The (100) surface of BaPdAlSi2 (I-4m2) (8.6 Å film) was studied in GGA-PBEsol, where its surface energy γ equals 1.01 J m-2.
Within r²SCAN, Se incorporated on the Sc sublattice (Se_Sc) in thortveitite (scandium pyrosilicate) (substituted fraction x = 1/8) is found to have a total spin magnetic moment of the cell of 0.999 μB and a largest local spin magnetic moment μ_spin of 0.508 μB.
Within PBEsol+D3, Sb incorporated on the Hg sublattice (Sb_Hg) in coloradoite (mercury(II) telluride) (6.25% Sb substitution) is found to have a calculated max. energy gap near E_F of 0.532 eV and a calculated energy of the lowest unoccupied state relative to the highest occupied state of 0.000 eV. Measurements on undoped HgTe (F-43m) find a band gap of 0.0 eV (300 K).
A (100)-oriented film of RhPd4Ni4 (~8 Å thick, indexed on the ordered crystal's axes, outermost Ni replaced by Pt) was studied in GGA-PBEsol, where its calculated bandgap energy equals 0.00 eV.
orthorhombic Cr2CO (Cmcm, orthorhombic) was studied in HSE, where its largest local spin magnetic moment μ_spin equals 2.422 μB.
Within PET-OMat-S (machine-learned potential), monoclinic Hf8C2N3(1 1 0) surface (C2/m, monoclinic) (slab thickness = 11.0 Å) is found to have a surface energy γ of 1.92 J m-2.
Within PET-OMAD-S (machine-learned potential), chalcopyrite AGS(1 1 0) surface (I-42d, tetragonal) (slab thickness = 8.0 Å) is found to have a surface energy γ of 0.40 J m-2.
S substituting for N (next to 3 Mo and 3 V) in V3Mo5N8 (P-3m1) (1 in 16) was studied in GGA-PBEsol, where its DOS near E_F (about ±0.4 eV) equals 0.479 states/eV per atom.
Within HSE, the (10-10) surface of Pd4Cu3Ga2 (P-3m1) (14.5 Å film) is found to have a work function of 4.46 eV.
Within r²SCAN, Sn incorporated on the W sublattice (Sn_W) (6-fold site) in α-La2W2O9 (substituted fraction x = 1/4) is found to have a calculated energy of the lowest unoccupied state relative to the highest occupied state of 0.955 eV.
Within BEEF-vdW, a (11-20)-oriented film of In4P3As (~10 Å thick ({110} of the parent cubic lattice), outermost As replaced by Sb) is found to have an E_vac − E_VBM of 5.27 eV.
A (010)-oriented film of Ce2Ru2Al (thickness ≈ 10 Å) was studied in r²SCAN, where its work function equals 2.40 eV.